We ran RPBE//rev-vdW-DF2 on the step H<sub>2</sub>O* → OH* + H* on DMBD-precovered Ru(10-15) (1.2 DMBD/nm²) (1.69 nm² cell, dmbd: 2,3-dimethylbutadiene) (remark: the clean surface's cell may differ in width) and found that its TS energy shift, covered minus clean surface, gas-referenced is 0.01 eV.

When the reaction SiH<sub>2</sub>I<sub>2</sub>* → SiHI<sub>2</sub>* + H* on Si-terminated PtSi(011) (axes b < a < c) precovered with 5.1 F per nm² (simulation cell of 1.58 nm² in the surface plane) is calculated with r2SCAN+rVV10//rev-vdW-DF2 (remark: the same calculation in rev-vdW-DF2 missed its lab check on clean surfaces' barriers; it binds differently on the clean surface), the TS energy shift, covered minus clean surface, gas-referenced is 0.21 eV.

When the reaction Mo(CO)6* → Mo(CO)5* + CO* on Si-terminated tetragonal MoSi2(112) precovered with 4.8 CH3 per nm² (A = 1.65 nm²) is calculated with rev-vdW-DF2 (remark: this method missed its lab check on clean surfaces' barriers; the surface itself rearranges; the layer rearranges into a higher form than its reference, and a lower one may exist; it binds differently on the clean surface), the TS energy shift, covered minus clean surface, gas-referenced is 2.35 eV.

We ran RPBE//rev-vdW-DF2 on MoO<sub>2</sub>Br<sub>2</sub>* → MoO<sub>2</sub>Br* + Br* on Mo(110) already carrying 10.7 × 10¹⁴ CO/cm² (simulation cell of 1.12 nm² in the surface plane) (remark: the saddle has no imaginary mode on a rigid slab) and found that its TS energy shift, covered minus clean surface, gas-referenced is 5.84 eV.

When the reaction Rh(CH2CHCHCH2)(Cp)* + H* → Rh(CH2CHCHCH2)* + CpH* on Rh(111) precovered with 12.7 H per nm² (simulation cell of 1.57 nm² in the surface plane) is calculated with RPBE//rev-vdW-DF2 (remark: the clean surface's value is doubtful; the barrier may be too low, as DFT didn't follow the whole path; the clean surface's cell may differ in width), the TS energy shift, covered minus clean surface, gas-referenced is 0.31 eV.

When the reaction Ir(CH2CHCHCH2)(Cp)* → Ir(CH2CHCHCH2)* + (Cp)* on Ir(211) precovered with 7.7 CO per nm² (simulation cell of 1.82 nm² in the surface plane) is calculated with r2SCAN+rVV10//rev-vdW-DF2 (remark: the same calculation in rev-vdW-DF2 missed its lab check on clean surfaces' barriers; the barrier may be too high, as the path starts above the reactants' lowest state; the clean surface was searched harder than the layer; DFT didn't follow the whole path; the clean surface's value is doubtful; it binds differently on the clean surface), the TS energy shift, covered minus clean surface, gas-referenced is 3.67 eV.

When the reaction Ti(N(CH3)2)2Cl2* → Ti(N(CH3)2)2Cl* + Cl* on Al-terminated Al3Ti(110) precovered with 17.1 H per nm² (1.4 nm² cell) is calculated with RPBE//rev-vdW-DF2 (remark: the barrier may be far too high, as the path may not begin at the reactant's lowest pose; the layer rearranges into a higher form than its reference, and a lower one may exist; the search may have missed a lower arrangement of the layer; it binds differently on the clean surface; the top lies below the separated reactants or products), the TS energy shift, covered minus clean surface, gas-referenced is 0.19 eV.

When the reaction Si2H6* → 2 SiH3* on Ni-terminated δ-Ni2Si(100) (axes b < a < c) precovered with 2.9 PF3 per nm² (simulation cell of 1.05 nm² in the surface plane) is calculated with optB88-vdW//rev-vdW-DF2 (remark: the same calculation in rev-vdW-DF2 missed its lab check on clean surfaces' barriers; the barrier may be too high, as the path starts above the reactants' lowest state; the saddle has no imaginary mode on a rigid slab; the layer rearranges into a higher form than its reference, and a lower one may exist; the barrier may be too low, as DFT didn't follow the whole path; the clean surface was searched harder than the layer; an earlier saddle may be higher), the TS energy shift, covered minus clean surface, gas-referenced is 0.36 eV.

When the reaction SiH<sub>3</sub>Cl* → SiH<sub>2</sub>Cl* + H* on Si-terminated IrSi(011) (axes b < a < c) precovered with 19.1 Ir per nm² (simulation cell of 1.57 nm² in the surface plane) is calculated with RPBE//rev-vdW-DF2 (remark: the saddle is mainly another motion than the bond's breaking; the clean surface's value is doubtful), the TS energy shift, covered minus clean surface, gas-referenced is -0.06 eV.

When the elementary step Si<sub>2</sub>H<sub>6</sub>(ads) + Cl(ads) → SiH<sub>3</sub>SiH<sub>2</sub>(ads) + HCl(ads) on Si-terminated NbSi<sub>2</sub>(10-12) at a precoverage of 9.1 Cl nm⁻² (simulation cell of 1.53 nm² in the surface plane) is calculated with optB88-vdW//rev-vdW-DF2 (remark: the same calculation in rev-vdW-DF2 missed its lab check on clean surfaces' barriers; the layer has a lower arrangement that the search missed; the barrier may be too high, as the path starts above the reactants' lowest state; the surface itself rearranges; the layer rearranges into a higher form than its reference, and a lower one may exist; the search may have missed a lower arrangement of the layer; may include a further rebuilding of the surface; it binds differently on the clean surface), the TS energy shift, covered minus clean surface, gas-referenced is 1.80 eV.

We ran optB88-vdW//rev-vdW-DF2 on the reaction SiH3CH3* → CH3* + SiH3* on Si-terminated TaSi2(10-12) precovered with 7.9 CH3 per nm² (1.53 nm² cell) (remark: the same calculation in rev-vdW-DF2 missed its lab check on clean surfaces' barriers; the layer has a lower arrangement that the search missed; the barrier may be too high, as the path starts above the reactants' lowest state; the surface itself rearranges; counts from the reactant's rearranged layer; the top may be too high, as its layer is in a higher form than the reactant's; the clean surface's value is doubtful; further bonds break past the saddle) and found that its TS energy shift, covered minus clean surface, gas-referenced is 1.52 eV.

We ran r2SCAN+rVV10//rev-vdW-DF2 on Si<sub>3</sub>H<sub>8</sub>* → SiH<sub>3</sub>SiH<sub>2</sub>* + SiH<sub>3</sub>* over CsCl-type RuSi(110) terminated by Ru and Si, Si precoverage 14.4 nm⁻² (simulation cell of 0.97 nm² in the surface plane) (remark: the same calculation in rev-vdW-DF2 missed its lab check on clean surfaces' barriers; the clean surface was searched harder than the layer; it binds differently on the clean surface) and found that its TS energy shift, covered minus clean surface, gas-referenced is 3.48 eV.

We ran optB88-vdW//rev-vdW-DF2 on the reaction W(CH<sub>3</sub>)<sub>6</sub>* → W(CH<sub>2</sub>)(CH<sub>3</sub>)<sub>5</sub>* + H* on Si-terminated tetragonal WSi<sub>2</sub>(112) precovered with 3.2 N(CH<sub>3</sub>)<sub>2</sub> per nm² (simulation cell of 1.24 nm² in the surface plane) (remark: the same calculation in rev-vdW-DF2 missed its lab check on clean surfaces' barriers; the clean surface's value is doubtful) and found that its TS energy shift, covered minus clean surface, gas-referenced is 0.54 eV.

When the reaction SiH<sub>3</sub>Cl* → SiH<sub>2</sub>Cl* + H* on Si-terminated MnP-type RhSi(011) (axes b < a < c) precovered with 15.2 F per nm² (simulation cell of 1.58 nm² in the surface plane) is calculated with rev-vdW-DF2 (remark: this method missed its lab check on clean surfaces' barriers; the layer has a lower arrangement that the search missed; the surface itself rearranges; counts from the reactant's rearranged layer; the top may be too high, as its layer is in a higher form than the reactant's; may include a further rebuilding of the surface; the layer is metastable; a lower path, on which other bonds change too, may exist; only an estimate, as no saddle converged; a reactant or product has no intact minimum; it binds differently on the clean surface), the TS energy shift, covered minus clean surface, gas-referenced is 2.06 eV.

When the reaction SiHCl<sub>3</sub>* → SiHCl<sub>2</sub>* + Cl* on Si-terminated Mo<sub>3</sub>Si(110) precovered with 3.7 PF<sub>3</sub> per nm² (simulation cell of 1.35 nm² in the surface plane) is calculated with RPBE//rev-vdW-DF2 (remark: a lower path, on which other bonds change too, may exist; it binds differently on the clean surface; the clean surface's value is doubtful), the TS energy shift, covered minus clean surface, gas-referenced is 1.24 eV.

When the reaction Ni(dmap)2* → Ni(dmap)* + dmap* on Al/Ni-terminated NiAl(110) precovered with 1.8 dmap per nm² (1.64 nm² cell, dmap: 1-dimethylamino-2-propoxide) is calculated with rev-vdW-DF2 (remark: this method missed its lab check on clean surfaces' barriers; the layer rearranges into a higher form than its reference, and a lower one may exist; the search may have missed a lower arrangement of the layer; the clean surface was searched harder than the layer; DFT didn't follow the whole path; it binds differently on the clean surface; the clean surface's value is doubtful), the TS energy shift, covered minus clean surface, gas-referenced is 1.55 eV.

We ran optB88-vdW//rev-vdW-DF2 on the reaction Ti(N(CH3)2)2Cl2* → Ti(N(CH3)2)2Cl* + Cl* on Si-terminated C54-TiSi2(111) precovered with 7.3 CH3 per nm² (simulation cell of 1.36 nm² in the surface plane) (remark: the same calculation in rev-vdW-DF2 missed its lab check on clean surfaces' barriers; the layer has a lower arrangement that the search missed; the surface itself rearranges; counts from the reactant's rearranged layer; the top may be too high, as its layer is in a higher form than the reactant's; may include a further rebuilding of the surface; it binds differently on the clean surface) and found that its TS energy shift, covered minus clean surface, gas-referenced is 1.69 eV.

When the reaction Al(C2H5)3* → Al(C2H5)2* + C2H5* on Al/Sc-terminated Al3Sc(111) precovered with 2.5 Me-amd per nm² (2.03 nm² cell, Me-amd: N,N'-dimethylacetamidinate) is calculated with r2SCAN+rVV10//rev-vdW-DF2 (remark: the same calculation in rev-vdW-DF2 missed its lab check on clean surfaces' barriers; the layer rearranges into a higher form than its reference, and a lower one may exist; the clean surface's cell may differ in width), the TS energy shift, covered minus clean surface, gas-referenced is 1.34 eV.

We ran r2SCAN+rVV10//rev-vdW-DF2 on the dissociation of adsorbed SiH<sub>2</sub>Cl<sub>2</sub> into adsorbed SiHCl<sub>2</sub> and adsorbed H on the Si-terminated (111) surface of CoSi<sub>2</sub> precovered with 3.4 ethylcyclopentadienyl (EtCp) per nm² (simulation cell of 1.49 nm² in the surface plane) (remark: the same calculation in rev-vdW-DF2 missed its lab check on clean surfaces' barriers; the layer has a lower arrangement that the search missed; the barrier may be too high, as the path starts above the reactants' lowest state; DFT didn't follow the whole path; the clean surface's cell may differ in width; the clean surface's value is doubtful) and found that its TS energy shift, covered minus clean surface, gas-referenced is 0.77 eV.

When the reaction SiH2Cl2* → SiH2Cl* + Cl* on Ni/Si-terminated NiSi(111) precovered with 6.9 Cl per nm² (1.16 nm² cell) is calculated with RPBE//rev-vdW-DF2 (remark: the clean surface's value is doubtful; it binds differently on the clean surface), the TS energy shift, covered minus clean surface, gas-referenced is 1.67 eV.